{"compound": "GaAl3B2N6", "space_group": "Cm", "system": "neutral Al_i center, periodic cell with 36 atoms", "method": "r2SCAN", "net spin moment of the cell [μB]": 1, "largest spin moment on one atom [μB]": 0.210}
{"compound": "ordered Ge0.25Si0.75O2", "space_group": "Cmmm", "system": "Sb_Si center (site 1 of 2), 1-in-6 replacement", "method": "PBE+D3", "remark": "doubtful", "net spin moment of the cell [μB]": 0.352, "largest spin moment on one atom [μB]": 0.153}
{"compound": "InGaAl2O6", "space_group": "R3", "system": "Sn_In center, 1-in-4 replacement", "method": "PBEsol", "remark": "doubtful", "net spin moment of the cell [μB]": 0.481, "largest spin moment on one atom [μB]": 0.159}
{"compound": "TiSiC2", "space_group": "R3m", "system": "P_C center (next to 1 Si and 3 Ti), 1-in-14 replacement", "method": "HSEsol", "remark": "doubtful", "net spin moment of the cell [μB]": 0.497, "largest spin moment on one atom [μB]": 0.068}
{"compound": "BiSbSe3", "space_group": "R3m", "system": "Ge_Sb center, 1-in-7 replacement", "method": "PBE+D3(BJ)", "remark": "doubtful: the moment doesn't fit the electron count, so bands are partly filled on this k-mesh", "net spin moment of the cell [μB]": 0.684, "largest spin moment on one atom [μB]": 0.071}
{"compound": "ordered Hf0.4Zr0.6O2", "space_group": "I4/mmm", "system": "N_O center (site 3 of 3), N doping level: 10%", "method": "r2SCAN", "net spin moment of the cell [μB]": 1, "largest spin moment on one atom [μB]": 0.467}
{"compound": "wurtzite cadmium telluride", "system": "Mn_Cd center, 12.5% Mn doping, +1.6% biaxial strain in the (0001) plane", "method": "PW91", "net spin moment of the cell [μB]": 5, "largest spin moment on one atom [μB]": 4.407}
{"compound": "Zr2GeSiO8", "space_group": "I-4", "system": "Bi_Zr center (site 1 of 2), 1-in-4 replacement", "method": "r2SCAN", "net spin moment of the cell [μB]": 0.902, "largest spin moment on one atom [μB]": 0.133}
{"compound": "ordered MoS1.25Se0.75", "space_group": "P3m1", "system": "Bi_S center (site 5 of 5), 1-in-15 replacement", "method": "PBE", "remark": "doubtful", "net spin moment of the cell [μB]": 0.429, "largest spin moment on one atom [μB]": 0.141}
{"compound": "ordered HgSe0.5Te0.5", "space_group": "P3m1", "system": "Mn_Hg center (next to 1 Se and 3 Te), 1-in-18 replacement", "method": "PBE0", "remark": "doubtful: the k-mesh, or the interpolation on it, may be too coarse", "net spin moment of the cell [μB]": 3}
{"compound": "MnZnO2", "space_group": "P1", "system": "neutral Vac_Zn center (site 2 of 2), periodic cell with 32 atoms", "method": "r2SCAN", "remark": "doubtful: the moment doesn't fit the electron count, so bands are partly filled on this k-mesh", "net spin moment of the cell [μB]": 1.387, "largest spin moment on one atom [μB]": 3.911}
{"compound": "MnZnSe2", "space_group": "R3m", "system": "neutral Se vacancy (next to 3 Mn and 1 Zn), 28-atom cell", "method": "PBEsol", "remark": "not the ground state", "net spin moment of the cell [μB]": 35, "largest spin moment on one atom [μB]": 4.219}